Compound; Symmetry; Case; Functional; Result
TiZrSn2As2; P4mm; on the lattice of TiZrSn2Sb2; DFT-PBEsol; lowest optical phonon frequency at Γ (imaginary shown as negative) -40.79 1/cm
NiLiZn5; P4/mmm; -; DFT-PBEsol; lowest optical phonon frequency at Γ (imaginary shown as negative) 65.57 1/cm
Bi2Cl2I3Br; P1; -; r2SCAN+D3(BJ); lowest optical phonon frequency at Γ (imaginary shown as negative) 31.98 1/cm
Ta2Mo3N5; P-6m2; -; PET-OMat-S (machine-learned potential); lowest optical phonon frequency at Γ (imaginary shown as negative) 69.04 1/cm
RbPtF6; R-3m; -; DFT-PBEsol; lowest optical phonon frequency at Γ (imaginary shown as negative) -27.96 1/cm
Al2BiAsTe4; P2/m; -; PET-OMAD-S (machine-learned potential); lowest optical phonon frequency at Γ (imaginary shown as negative) -58.10 1/cm
Ni2CuSn; I4/mmm; -; DFT-r2SCAN; lowest optical phonon frequency at Γ (imaginary shown as negative) 147.1 1/cm
MgHfSiO5; Cc; -; DFT-PBEsol; "lowest optical phonon frequency at Γ (imaginary shown as negative) 86.07 1/cm; one-third of the trace of the high-frequency dielectric tensor 3.425; static refractive index n(0) averaged over directions 1.851"
La2NiP2; I4/mmm; -; DFT (LDA); lowest optical phonon frequency at Γ (imaginary shown as negative) 59.08 1/cm
K2PtCl6-type Rb2HfCl6; -; -; DFT-r2SCAN; lowest optical phonon frequency at Γ (imaginary shown as negative) 23.99 1/cm
HfZnNiAl; F-43m; -; DFT-PBEsol; "lowest optical phonon frequency at Γ (imaginary shown as negative) 131.0 1/cm; 300 K electron mean free path 4.716 nm"
TiVNi2Si4; P4/mmm; -; DFT-r2SCAN; lowest optical phonon frequency at Γ (imaginary shown as negative) 16.21 1/cm
Ca3SiO; Imma; (001) plane strained biaxially by -2%; DFT-PBEsol; lowest optical phonon frequency at Γ (imaginary shown as negative) 28.12 1/cm
AgPS; Pnma; -; PET-OMAD-S (machine-learned potential); lowest optical phonon frequency at Γ (imaginary shown as negative) 21.65 1/cm
Mg5S2Se3; Imm2; -; DFT-PBEsol; "lowest optical phonon frequency at Γ (imaginary shown as negative) 51.46 1/cm; one-third of the trace of the high-frequency dielectric tensor 4.529; static refractive index n(0) averaged over directions 2.128"
Al2BP2As; I-4m2; -; DFT-r2SCAN; "lowest optical phonon frequency at Γ (imaginary shown as negative) 108.2 1/cm; lattice thermal conductivity (κ_xx + κ_yy + κ_zz)/3 at 300 K 30.16 W/m·K; κ_lat ⊥ c at 300 K 35.09 W/m·K; Tr(κ_L)/3 at 300 K with zero isotopic mass variance 30.32 W/m·K"